Computed values

Q: What does r2SCAN+rVV10 give for Hf5Sn3 (space group P63/mcm)?
A: The enthalpy of formation is -0.47 eV atom⁻¹.

Q: What does r2SCAN+rVV10 give for scheelite-type holmium arsenate?
A: The enthalpy of formation is -2.72 eV atom⁻¹.